DFT results

r²SCAN gives Sr2ZrGeO6 (Fm-3m) a density ρ of 5.784 g cm⁻³, an average nearest-neighbour interatomic distance of 2.096 Å, an a of 7.935 Å and a Ge-site bond length averaged over the 6 nearest neighbours of 1.897 Å.
PBE+D3(BJ) predicts that ordered WS1.5Se0.5 (P-6m2, hexagonal) (ordering with P-6m2 symmetry, 20% of pairs unlike) has a density ρ of 8.350 g cm⁻³, an average nearest-neighbour interatomic distance of 2.430 Å, an a of 3.184 Å and a c-axis lattice parameter of 24.59 Å.
rev-vdW-DF2 predicts that Al2Se2Te (R3m) has a density ρ of 4.796 g cm⁻³, an average nearest-neighbour interatomic distance of 2.615 Å, an a of 3.772 Å, a c-axis lattice parameter of 28.62 Å and an Al-site bond length averaged over the 6 nearest neighbours of 2.682 Å.
PBEsol gives NaCu7O4 (P2/m) a density ρ of 5.532 g cm⁻³, an average nearest-neighbour interatomic distance of 1.859 Å, an a of 3.988 Å, a b of 6.193 Å, a c-axis lattice parameter of 6.516 Å and a cell angle beta (conventional cell) of 97.23 °.
Experimentally, unstrained HfC (rock salt, Fm-3m) has a density of 12.67 g/cm³ (theoretical density). PBE gives NaCl-type hafnium monocarbide (-2.4% isotropic strain within the (001) plane) a density ρ of 13.10 g cm⁻³, an average nearest-neighbour interatomic distance of 2.268 Å, a min. Hf–1NN distance of 2.268 Å, a longest center-to-vertex distance in the Hf coordination polyhedron of 2.348 Å and a strain component in the direction normal to (001) of 1.038 %.
PBEsol gives Zn2WGeO6 (R3) a density ρ of 6.763 g cm⁻³, an average nearest-neighbour interatomic distance of 1.904 Å, an a of 5.292 Å, a c-axis lattice parameter of 14.67 Å and a W-site bond length averaged over the 6 nearest neighbours of 1.966 Å.
PBEsol gives MgPb3Se2Te2 (P3m1, trigonal) a density ρ of 5.855 g cm⁻³, an average nearest-neighbour interatomic distance of 2.877 Å, an a of 4.447 Å, a c-axis lattice parameter of 35.07 Å and a Pb-site bond length averaged over the 4 nearest neighbours of 3.012 Å.
Experiment gives BiTe (tsumoite, P-3m1) a density of 8.23 g/cm³. PBE+D3(BJ) predicts that bismuth monotelluride (R-3m, rhombohedral) has a density ρ of 8.732 g cm⁻³, an average nearest-neighbour interatomic distance of 3.204 Å, an a of 4.810 Å, a c-axis lattice parameter of 9.585 Å and a shortest Bi nearest-neighbor distance of 3.204 Å.
PBE gives CaSnZr2O6 (P4/mmm, tetragonal) a density ρ of 5.063 g cm⁻³, an average nearest-neighbour interatomic distance of 2.239 Å, an a of 4.152 Å, a c-axis lattice parameter of 8.317 Å and a Ca-site bond length averaged over the 12 nearest neighbours of 2.898 Å.
r²SCAN predicts that Ag3Pt (Pm-3m, cubic) (+1.5% isotropic strain within the (001) plane) has a density ρ of 12.84 g cm⁻³, an average nearest-neighbour interatomic distance of 2.856 Å, a min. Ag–1NN distance of 2.856 Å, a longest center-to-vertex distance in the Ag coordination polyhedron of 2.910 Å and a strain component in the direction normal to (001) of -2.327 %.
Measurements on AlN (F-43m) find a = 4.38 Å (zincblende, 298 K). Measurements on AlN (P63mc) find a density of 3.3 g/cm³ (ceramic, AlN > 97%). PBE gives cubic aluminium nitride (F-43m, cubic) a density ρ of 3.196 g cm⁻³, an average nearest-neighbour interatomic distance of 1.905 Å, an a of 4.400 Å and a N-site bond length averaged over the 4 nearest neighbours of 1.905 Å.
When MnAl2O4 (Fd-3m) is measured, the density is 4.04 g/cm³ (galaxite, natural mineral) and a = 8.225 Å (spinel, 6% Mn on B site, X-ray diffraction). PBE predicts that galaxite (manganese aluminum oxide) has a density ρ of 4.072 g cm⁻³, an average nearest-neighbour interatomic distance of 1.953 Å, an a of 8.263 Å and a Mn-site bond length averaged over the 4 nearest neighbours of 2.019 Å.